| Crystal | Method | C-N distance in the transition state (breaking bond) [Å] | Magnitude of the transition state's imaginary frequency (rigid slab) [cm-1] | Net Bader charge on the adsorbate in the transition state [e] | Zero-point correction to the forward barrier [eV] |
|---|---|---|---|---|---|
| breakdown of CH3C(C)(CH3)NH2 already adsorbed on molybdenum (110) into CH3C(C)CH3* and NH2* | rev-vdW-DF2 | 1.96 | 433 | -1.05 | -0.10 |
| surface reaction CH3NH2_ads → CH3_ads + NH2_ads on TaSi2(10-12), Si termination | rev-vdW-DF2 | 2.32 | 518 | -0.53 | -0.22 |
| CH3NCCH2* dissociation to CH3N* + CH2C* over the Ru/Si-terminated CsCl-type RuSi(110) slab | rev-vdW-DF2 | 1.92 | 483 | -1.81 | -0.08 |
| elementary step CNH2* + * → NH2* + C* on Co(0001) | rev-vdW-DF2 | 2.02 | 435 | -0.74 | -0.04 |
| C–N bond scission of adsorbed CN to C* and N* on Ir(211) | rev-vdW-DF2 | 2.09 | 371 | -1.01 | -0.04 |
| reaction CNH2* → NH2* + C* on Ni/Si-terminated NiSi(010) (axes b < a < c) | rev-vdW-DF2 | 2.12 | 278 | -1.79 | -0.09 |
| the reaction CH3N* → CH3* + N* on Ru(0001) | rev-vdW-DF2 | 1.96 | 597 | -0.72 | -0.11 |